Calculated properties

Compound	Space group	System	Functional	Remark	Isotropic ³³S hyperfine coupling a [MHz]	Axial ³³S hyperfine coupling b (A∥ = a + 2b) [MHz]
diamond cubic Si	Fd-3m, no. 227	H_i–S_Si pair, charge 0, spin 1/2, about C3v symmetry, nucleus: S with 3 Si at 2.33 to 2.34 Å, part of the defect, 2.33 Å from the atom with the most spin	hybrid DFT (HSE06)	the cell is far too small for this state; the isotropic part lacks core polarization	172	2.94
beta-Ga2O3	C2/m	Li on Ga's site next to S on O's site, charge +1, spin 1/2, on the Ga site with 4 O at a mean 1.84 Å and the O site with 3 Ga at a mean 1.91 Å, about C1 symmetry, nucleus: S with 1 O at 1.59 Å, 1 Ga at 2.38 Å and 1 Li at 2.47 Å, part of the defect and with the most spin	r2SCAN on HSE06 geometries	this charge is never the stable one; the isotropic part lacks core polarization	67.8	69.5